| compound | symmetry | method | shear modulus G [GPa] | E [GPa] | negative ratio of transverse to axial strain | crystallographic density D$_x$ [g/cm^3] | B [GPa] | elastic anisotropy index Aᵁ | expt. |
|---|---|---|---|---|---|---|---|---|---|
| PdRu$_2$Sc$_8$ | Imm2 | DFT (r2SCAN) | 20.6 | 57.4 | 0.39 | 4.96 | 87.0 | 1.3 | - |
| InSmBa$_2$Te$_5$ | Cmc2$_1$ | r2SCAN+rVV10 | 18.0 | 45.6 | 0.27 | 5.94 | 32.0 | 0.61 | - |
| Sc4Pd5Au | C2/m | DFT (r2SCAN) | 25.2 | 70.9 | 0.41 | 8.69 | 125 | 2.6 | - |
| NiLaB$_4$ | I4/mmm | DFT (r2SCAN) | 145 | 344 | 0.18 | 6.10 | 181 | 0.10 | - |
| Sc$_4$SiSeS$_2$ | P2/m | DFT (r2SCAN) | 61.3 | 150 | 0.23 | 3.81 | 91.1 | 0.45 | - |
| Pr$_2$O$_2$CN$_2$ | P-3m1 | DFT (r2SCAN) | 22.1 | 62.3 | 0.41 | 5.19 | 112 | 6.5 | - |
| CuPdLa$_2$Ge$_2$ | P-6m2 | DFT (r2SCAN) | 38.9 | 101 | 0.31 | 7.23 | 84.9 | 0.10 | - |
| LaMg2H7 | P41212 | DFT (r2SCAN) | 47.9 | 116 | 0.21 | 3.38 | 67.3 | 0.14 | density 3.349 g/cm³ |
| C$_8$H$_7$CoN$_3$O$_2$S$_2$ | P-1 | r2SCAN+rVV10 | 4.7 | 12.9 | 0.36 | 1.85 | 12.8 | 5.0 | - |
| BaCa2LaRu | P4/mmm | DFT (r2SCAN) | 16.1 | 40.8 | 0.26 | 4.07 | 27.3 | 0.89 | - |
| Ga$_3$RuNi$_2$Zr$_3$ | P-62m | DFT (r2SCAN) | 76.2 | 197 | 0.29 | 8.09 | 157 | 0.08 | - |
| Cu$_2$Y$_2$O$_5$ | C2/m | DFT (r2SCAN) | 62.5 | 164 | 0.31 | 5.85 | 134 | 2.6 | - |
| Sr2EuRuO6 | P21/c | DFT (r2SCAN) | 59.9 | 157 | 0.31 | 6.22 | 141 | 0.29 | - |
| Al$_3$CuCa | I4mm | DFT (r2SCAN) | 42.6 | 107 | 0.26 | 3.24 | 73.7 | 0.46 | - |
| fluor-topaz (Al$_2$SiO$_4$F$_2$) | - | DFT (r2SCAN) | 116 | 282 | 0.21 | 3.56 | 164 | 0.12 | Young's modulus 300 GPa (topaz), density 3.54 g/cm³ (topaz, natural, some OH for F), bulk modulus 170.1 GPa (topaz, single crystal, 293 K, Reuss value from single-crystal elastic constants) |
| Hf$_2$AsN | R3m | DFT (r2SCAN) | 125 | 306 | 0.23 | 12.1 | 187 | 0.13 | - |